Simulation summary

Crystal & Space group & Functional & Remark & Formation enthalpy [eV atom⁻¹] \\
\hline
La6InSn2 & P-62m & DFT-PBEsol & - & -0.54 \\
lithium lutetium fluoride & No. 88 & WC & - & -3.84 \\
CsCuAs & C2/m & vdW-DF-cx & doubtful: it includes the strain energy of another functional's geometry & -0.27 \\
Co7Ga3 & C2/m & DFT-r2SCAN & doubtful & -0.13 \\